Computed values

Q: What does DFT (r2SCAN) give for an O atom (bonded to 1 In and 2 Ga at 1.88 to 2.24 Å) in a-InGaZnO4 (low density, 5.53 g/cc) (no defects, quench #8) (remark: such values missed their lab check; a learned potential made the glass)?
A: The ¹⁷O NMR quadrupolar coupling parameter C_Q is 3.19 MHz and the electric field gradient asymmetry parameter is 0.80.